Compound & Space group & System & Theory & Volume [Å³/atom] \\
\hline
orthorhombic InAlSb2 & Pmn2_1 & - & r²SCAN+D3(BJ)+SOC & 32 \\
tetragonal yttrium nickel borocarbide & I4/mmm & ε_biax = -1.2% in the (100) plane & DFT-r2SCAN & 11 \\
Ca2La4Sn2PN & I4/mmm & - & SevenNet-l3i5 (machine-learned potential) & 29 \\
tetragonal In2Al3P5 & I-4m2 & at 3 GPa & GFN1-xTB (tight binding) & 22 \\